Task: estimate the DFT-HSE06 result for Si_Al in Al50N50 glass (site average) (remark: this method failed its lab check in oxides; a learned potential made the glass; the carrier often lies away from the defect).
Answer: (0/+1) thermodynamic transition level above the valence band edge 2.96 eV and (0/+1) thermodynamic transition level below the conduction band edge 0.56 eV

Q: What does a learned potential give for amorphous Si50La40Y10 oxynitride with 21% N?
A: The specific mass is 4.639 g/cc, the number density of atoms is 69.950 atoms/nm³ and the average cation coordination number is 5.583.

Task: estimate the r2SCAN+rVV10 result for Ge48Sb22S30 glass (remark: a learned potential made the glass).
Answer: gravimetric density 4.681 g/cc, Young's modulus (Y) 43.773 GPa, average coordination number 3.217, average bond length 2.509 Å and E_form -0.025 eV atom⁻¹

Task: estimate the r2SCAN+rVV10 result for amorphous As22Se49S29 (remark: a learned potential made the glass).
Answer: specific mass 3.68 g/cc